gadolinium-doped tetragonal ZrO₂ (space group P42/nmc) with Gd on 6.25% of its cation sites and compensating vacancies on 1.56% of its O sites, stress-free, one quasi-random Zr30Gd2O63 cell; hybrid DFT (HSE06) (remark: not checked against measurements; 4f levels left out); calculated Eg (counting any defect levels): 5.68 eV
alpha-quartz silica (P3₂21), magnesium-for-silicon substitution, in its lowest form at each charge; hybrid DFT (HSE06) (remark: not checked against measurements); min eig(Pij), elastic dipole tensor, q = -2, EF − E_VBM = 0 (positive for expansion): 0.0 eV; elastic dipole P_mid (intermediate eigenvalue, positive for outward expansion of the crystal), charge -2, EF = VBM: 1.3 eV; elastic dipole tensor, max. principal value (q = -2, EF at VBM, > 0 for expansion): 7.7 eV
amorphous InGaZnO₄, Zn atom (bonded to 4 O; 2.97 Å from the defect) at interstitial H (charge +1; as a hydroxyl; nearest metals Ga at 2.4 Å, In at 2.6 Å, Ga at 2.8 Å, Ga at 2.9 Å and Zn at 3.0 Å); DFT (r2SCAN) (remark: such values missed their lab check; a learned potential made the glass; includes a lasting rearrangement of the glass); electric quadrupole interaction constant C_Q(⁶⁷Zn): -26.2 MHz; quadrupolar asymmetry parameter ηQ: 0.61
rearrangement of surface-bound C6 from its cyclic to its open-chain isomer on the Al-terminated (100) facet of RuAl, chain-C6: a chain of bare carbon atoms, ring-C6: a ring of bare carbon atoms; RPBE//rev-vdW-DF2; Ea from the adsorbed reactant: 0.22 eV